Task: estimate the r2SCAN + transition-state theory with r2SCAN vibrations result for Pd on Si's site paired with one Si vacancy in PdSi in Pnma (remark: this method missed its lab check on diffusion in compounds; a lower path may exist).
Answer: log10(D_defect,a / cm² s⁻¹) at 300 °C -12.0

Task: estimate the PBEsol + transition-state theory with r2SCAN vibrations result for a vacant Sc site on the Al–Sc-terminated (211) surface of Al3Sc in the cubic L12 phase (unreconstructed, termination with the lowest surface energy) (remark: the same calculation in r2SCAN missed its lab check on pure metals' adatoms).
Answer: log10 of the defect diffusivity along [01-1] in cm²/s at 300 °C -17.8, decimal logarithm of the thickness-weighted surface mass diffusivity δD in cm³/s at 100 °C, [01-1] direction, in the stoichiometric crystal -42.6, decimal logarithm of the thickness-weighted surface mass diffusivity δD in cm³/s at 300 °C, [01-1] direction, in the stoichiometric crystal -30.4 and decimal logarithm of the thickness-weighted surface mass diffusivity δD in cm³/s at 400 °C, [01-1] direction, in the stoichiometric crystal -27.0

Task: estimate the PBEsol + transition-state theory with r2SCAN vibrations result for the Rh adatom on Si-terminated MnP-type RhSi(001) (ideal cut, lowest-energy termination) (remark: the same calculation in r2SCAN missed its lab check on pure metals' adatoms; its lowest form is Si vacancy plus Si adatom plus Rh adatom; a lower path may exist; may depend on the cell's size; this ideal face wouldn't be stable in equilibrium).
Answer: base-10 logarithm of the defect diffusion coefficient (cm²/s) across [010] at 300 °C -17.7, log10 of the surface-layer thickness–diffusivity product for mass transport (δD, cm^3 s^-1), 100 °C, across [010], at exact stoichiometry -39.8, log10 of the surface-layer thickness–diffusivity product for mass transport (δD, cm^3 s^-1), 300 °C, across [010], at exact stoichiometry -29.5 and log10 of the surface-layer thickness–diffusivity product for mass transport (δD, cm^3 s^-1), 400 °C, across [010], at exact stoichiometry -26.7

Q: What does RPBE + transition-state theory with r2SCAN vibrations give for the Hf adatom on Al/Hf-terminated CrB-type HfAl(001) (ideal cut) (remark: the same calculation in r2SCAN missed its lab check on pure metals' adatoms; its lowest form is Hf on Al's site plus Al adatom; uses lower magnetic states in which it wasn't relaxed; this ideal face wouldn't be stable in equilibrium)?
A: The log10 of the defect diffusivity along [100] in cm²/s at 300 °C is -14.1.

Task: estimate the RPBE + transition-state theory with r2SCAN vibrations result for a Zr_i center in orthorhombic ZrAl in #63 (remark: the same calculation in r2SCAN missed its lab check on diffusion in compounds; its lowest form is Zr on Al's site plus Al interstitial).
Answer: log10 of the defect diffusion coefficient along the c axis in cm²/s at 300 °C -10.6

Task: estimate the RPBE + transition-state theory with r2SCAN vibrations result for a W_i center in tetragonal W5Si3 in #140 (remark: the same calculation in r2SCAN missed its lab check on diffusion in compounds; its lowest form is W on Si's site plus Si interstitial; a lower path may exist).
Answer: lg D of the defect itself, ⊥ c, 300 °C, D in cm² s⁻¹ -19.6

Task: estimate the PBEsol + transition-state theory with r2SCAN vibrations result for Ni–Al vacancy pair in trigonal Ni2Al3 in #164 (remark: the same calculation in r2SCAN missed its lab check on diffusion in compounds; a lower path may exist).
Answer: lg D of the defect itself, ⊥ c, 300 °C, D in cm² s⁻¹ -13.9

Q: What does r2SCAN + transition-state theory with r2SCAN vibrations give for a V_Ta center in hexagonal TaSi2 in #180 (remark: this method missed its lab check on diffusion in compounds; a lower path may exist)?
A: The lg D of the defect itself, ⊥ c, 300 °C, D in cm² s⁻¹ is -47.4.

Task: estimate the RPBE + transition-state theory with r2SCAN vibrations result for a V_Si center in orthorhombic LuSi in #63 (remark: the same calculation in r2SCAN missed its lab check on diffusion in compounds; a lower path may exist).
Answer: log10(D_defect,a / cm² s⁻¹) at 300 °C -33.6

Task: estimate the r2SCAN + transition-state theory with r2SCAN vibrations result for Rh(ads) on the CsCl-type RhAl(110) surface (Al/Rh termination) (ideal bulk termination) (remark: this method missed its lab check on pure metals' adatoms; uses lower magnetic states in which it wasn't relaxed).
Answer: base-10 logarithm of the defect diffusion coefficient (cm²/s) across [001] at 300 °C -9.4, log10 of the surface-layer thickness–diffusivity product for mass transport (δD, cm^3 s^-1), 100 °C, across [001], at exact stoichiometry -48.1, log10 of the surface-layer thickness–diffusivity product for mass transport (δD, cm^3 s^-1), 300 °C, across [001], at exact stoichiometry -34.5 and log10 of the surface-layer thickness–diffusivity product for mass transport (δD, cm^3 s^-1), 400 °C, across [001], at exact stoichiometry -30.7

Q: What does PBEsol + transition-state theory with r2SCAN vibrations give for the Ta vacancy on Si-terminated CuAl2-type Ta2Si(211) (ideal cut) (remark: the same calculation in r2SCAN missed its lab check on pure metals' adatoms; another, rearranged cut of this plane is lower; this ideal face wouldn't be stable in equilibrium)?
A: The base-10 logarithm of the defect diffusion coefficient (cm²/s) across [-111] at 300 °C is -29.0, the log10 of the surface-layer thickness–diffusivity product for mass transport (δD, cm^3 s^-1), 100 °C, across [-111], at exact stoichiometry is -56.3, the log10 of the surface-layer thickness–diffusivity product for mass transport (δD, cm^3 s^-1), 300 °C, across [-111], at exact stoichiometry is -40.3 and the log10 of the surface-layer thickness–diffusivity product for mass transport (δD, cm^3 s^-1), 400 °C, across [-111], at exact stoichiometry is -35.8.

Q: What does PBEsol + transition-state theory with r2SCAN vibrations give for the Al vacancy on Al-terminated D023 Al3Zr(110) (unreconstructed, termination with the lowest surface energy) (remark: the same calculation in r2SCAN missed its lab check on pure metals' adatoms)?
A: The log10 of the defect diffusivity along [-110] in cm²/s at 300 °C is -11.4, the decimal logarithm of the thickness-weighted surface mass diffusivity δD in cm³/s at 100 °C, [-110] direction, in the stoichiometric crystal is -34.3, the decimal logarithm of the thickness-weighted surface mass diffusivity δD in cm³/s at 300 °C, [-110] direction, in the stoichiometric crystal is -25.5 and the decimal logarithm of the thickness-weighted surface mass diffusivity δD in cm³/s at 400 °C, [-110] direction, in the stoichiometric crystal is -23.1.

Task: estimate the r2SCAN + transition-state theory with r2SCAN vibrations result for a V_Al center in tetragonal Os2Al3 in #139 (remark: this method missed its lab check on diffusion in compounds; uses lower magnetic states in which it wasn't relaxed).
Answer: log10 of the defect diffusion coefficient along the c axis in cm²/s at 300 °C -20.7

Q: What does r2SCAN + transition-state theory with r2SCAN vibrations give for Al_ad on Ca-terminated C15-Al2Ca(311) (unreconstructed, termination with the lowest surface energy) (remark: this method missed its lab check on pure metals' adatoms; this ideal face wouldn't be stable in equilibrium)?
A: The log10 of the defect diffusivity along [0-11] in cm²/s at 300 °C is -9.0.

Q: What does r2SCAN + transition-state theory with r2SCAN vibrations give for an Al_i center in tetragonal Al3Hf in #139 (Strukturbericht D0_22) (remark: this method missed its lab check on diffusion in compounds)?
A: The lg D of the defect itself, ⊥ c, 300 °C, D in cm² s⁻¹ is -12.3.

Q: What does PBEsol + transition-state theory with r2SCAN vibrations give for an Al_i center in tetragonal CuAl2 in #140 (remark: the same calculation in r2SCAN missed its lab check on diffusion in compounds; its lowest form is Al on Cu's site plus Cu interstitial)?
A: The log10 of the defect diffusion coefficient along the c axis in cm²/s at 300 °C is -10.6.

Q: What does r2SCAN + transition-state theory with r2SCAN vibrations give for substitutional Al on the Ir sublattice paired with a single Ir vacancy in cubic IrAl in #221 (remark: this method missed its lab check on diffusion in compounds)?
A: The log10 of the defect diffusion coefficient in cm²/s at 300 °C is -37.1.

Q: What does RPBE + transition-state theory with r2SCAN vibrations give for V_Al at the Al/Cu-terminated C2/m CuAl(20-1) surface (most favorable surface distortion found within the unreconstructed surface's cell, bulk β = 125°) (remark: the same calculation in r2SCAN missed its lab check on pure metals' adatoms; its lowest form is Cu vacancy plus Cu on Al's site; this form of the face wouldn't be stable in equilibrium)?
A: The log10 of the defect diffusivity along [0-10] in cm²/s at 300 °C is -6.8, the decimal logarithm of the thickness-weighted surface mass diffusivity δD in cm³/s at 100 °C, [0-10] direction, in the stoichiometric crystal is -21.2, the decimal logarithm of the thickness-weighted surface mass diffusivity δD in cm³/s at 300 °C, [0-10] direction, in the stoichiometric crystal is -17.3 and the decimal logarithm of the thickness-weighted surface mass diffusivity δD in cm³/s at 400 °C, [0-10] direction, in the stoichiometric crystal is -16.2.

Q: What does RPBE + transition-state theory with r2SCAN vibrations give for an Al_i center in orthorhombic Al3Ni in #62 (remark: the same calculation in r2SCAN missed its lab check on diffusion in compounds; its lowest form is Al on Ni's site plus Ni interstitial)?
A: The log10 of the defect diffusion coefficient along the c axis in cm²/s at 300 °C is -6.4.

Q: What does r2SCAN + transition-state theory with r2SCAN vibrations give for Ru–Al vacancy pair in tetragonal Ru2Al3 in #139 (remark: this method missed its lab check on diffusion in compounds; a lower path may exist; uses lower magnetic states in which it wasn't relaxed)?
A: The log10 of the defect diffusion coefficient along the c axis in cm²/s at 300 °C is -22.7.

Task: estimate the RPBE + transition-state theory with r2SCAN vibrations result for interstitial Ca in CaSi2 in R-3m (remark: the same calculation in r2SCAN missed its lab check on diffusion in compounds).
Answer: lg D of the defect itself, ⊥ c, 300 °C, D in cm² s⁻¹ -5.1

Task: estimate the r2SCAN + transition-state theory with r2SCAN vibrations result for the Si adatom on Si/Ti-terminated FeB-type TiSi(001) (ideal cut, lowest-energy termination) (remark: this method missed its lab check on pure metals' adatoms; this ideal face wouldn't be stable in equilibrium).
Answer: base-10 logarithm of the defect diffusion coefficient (cm²/s) across [010] at 300 °C -16.0

Task: estimate the PBEsol + transition-state theory with r2SCAN vibrations result for the Si vacancy on Mo/Si-terminated A15 Mo3Si(211) (unreconstructed, termination with the lowest surface energy) (remark: the same calculation in r2SCAN missed its lab check on pure metals' adatoms; a lower path may exist; this ideal face wouldn't be stable in equilibrium).
Answer: base-10 logarithm of the defect diffusion coefficient (cm²/s) across [01-1] at 300 °C -20.2, log10 of the surface-layer thickness–diffusivity product for mass transport (δD, cm^3 s^-1), 100 °C, across [01-1], at exact stoichiometry -69.1, log10 of the surface-layer thickness–diffusivity product for mass transport (δD, cm^3 s^-1), 300 °C, across [01-1], at exact stoichiometry -48.0 and log10 of the surface-layer thickness–diffusivity product for mass transport (δD, cm^3 s^-1), 400 °C, across [01-1], at exact stoichiometry -42.2

Q: What does RPBE + transition-state theory with r2SCAN vibrations give for a surface Zr vacancy on C49-ZrSi2(001) with Si/Zr termination (ideal bulk termination) (remark: the same calculation in r2SCAN missed its lab check on pure metals' adatoms; its lowest form is Si vacancy plus Si on Zr's site; a lower path may exist; a lower form of the defect may exist; may not be converged with the cell's size; this ideal face wouldn't be stable in equilibrium; an unusually large prefactor, for which the harmonic approximation is untested)?
A: The log10 of the defect diffusivity along [100] in cm²/s at 300 °C is -19.0, the decimal logarithm of the thickness-weighted surface mass diffusivity δD in cm³/s at 100 °C, [100] direction, in the stoichiometric crystal is -41.9, the decimal logarithm of the thickness-weighted surface mass diffusivity δD in cm³/s at 300 °C, [100] direction, in the stoichiometric crystal is -30.0 and the decimal logarithm of the thickness-weighted surface mass diffusivity δD in cm³/s at 400 °C, [100] direction, in the stoichiometric crystal is -26.6.

Task: estimate the RPBE + transition-state theory with r2SCAN vibrations result for a Si_i center in orthorhombic TiSi2 in #70 (a < b < c) (remark: the same calculation in r2SCAN missed its lab check on diffusion in compounds).
Answer: log10 of the defect diffusion coefficient along the c axis in cm²/s at 300 °C -5.1

Task: estimate the r2SCAN + transition-state theory with r2SCAN vibrations result for the Sc adatom on Al/Sc-terminated C15 Al2Sc(110) (unreconstructed, termination with the lowest surface energy) (remark: this method missed its lab check on pure metals' adatoms; its lowest form is Sc on Al's site plus Al adatom; a lower path may exist; no saddle was resolved above the path's highest minimum; the saddle point is unconfirmed; uses lower magnetic states in which it wasn't relaxed; this ideal face wouldn't be stable in equilibrium).
Answer: base-10 logarithm of the defect diffusion coefficient (cm²/s) across [-110] at 300 °C -19.8, log10 of the surface-layer thickness–diffusivity product for mass transport (δD, cm^3 s^-1), 100 °C, across [-110], at exact stoichiometry -45.1, log10 of the surface-layer thickness–diffusivity product for mass transport (δD, cm^3 s^-1), 300 °C, across [-110], at exact stoichiometry -32.3 and log10 of the surface-layer thickness–diffusivity product for mass transport (δD, cm^3 s^-1), 400 °C, across [-110], at exact stoichiometry -28.7

Task: estimate the PBEsol + transition-state theory with r2SCAN vibrations result for Al–Ir vacancy pair in hexagonal Al3Ir in #194 (remark: the same calculation in r2SCAN missed its lab check on diffusion in compounds; a lower path may exist; may not be converged with the cell's size; the crystal distorts easily, so it may depend on the cell).
Answer: log10 of the defect diffusion coefficient along the c axis in cm²/s at 300 °C -27.3

Task: estimate the PBEsol + transition-state theory with r2SCAN vibrations result for the Mo adatom on Al/Mo-terminated A15 Mo3Al(100) (unreconstructed, termination with the lowest surface energy) (remark: the same calculation in r2SCAN missed its lab check on pure metals' adatoms; a lower path may exist; this ideal face wouldn't be stable in equilibrium).
Answer: log10 of the defect diffusion coefficient in cm²/s at 300 °C along the slower of two orthogonal surface directions -23.1, log10 of the surface mass-transfer diffusivity δD in cm³/s at 100 °C along the slower-diffusing of two orthogonal surface axes of a stoichiometric crystal -51.8, log10 of the surface mass-transfer diffusivity δD in cm³/s at 300 °C along the slower-diffusing of two orthogonal surface axes of a stoichiometric crystal -37.2 and log10 of the surface mass-transfer diffusivity δD in cm³/s at 400 °C along the slower-diffusing of two orthogonal surface axes of a stoichiometric crystal -33.2

Task: estimate the RPBE + transition-state theory with r2SCAN vibrations result for a V_Al center in tetragonal Al4Ca in #139 (remark: the same calculation in r2SCAN missed its lab check on diffusion in compounds; the barrier is too low for transition-state theory).
Answer: lg D of the defect itself, ⊥ c, 300 °C, D in cm² s⁻¹ -3.8

Q: What does RPBE + transition-state theory with r2SCAN vibrations give for the silicon vacancy defect on the (011)-oriented surface of MnP-type IrSi terminated by Si atoms (unreconstructed, termination with the lowest surface energy) (remark: the same calculation in r2SCAN missed its lab check on pure metals' adatoms; the perfect crystal would probably distort at 0 K; the crystal distorts easily, so it may depend on the cell)?
A: The base-10 logarithm of the defect diffusion coefficient (cm²/s) across [100] at 300 °C is -14.6.

Q: What does RPBE + transition-state theory with r2SCAN vibrations give for a Li_i center in cubic Al3Li in #221 (remark: the same calculation in r2SCAN missed its lab check on diffusion in compounds)?
A: The log10 of the defect diffusion coefficient in cm²/s at 300 °C is -3.7.

Task: estimate the PBEsol + transition-state theory with r2SCAN vibrations result for Al on Y's site paired with one Y vacancy in Al3Y in P63/mmc (remark: the same calculation in r2SCAN missed its lab check on diffusion in compounds).
Answer: log10 of the defect diffusion coefficient along the c axis in cm²/s at 300 °C -24.8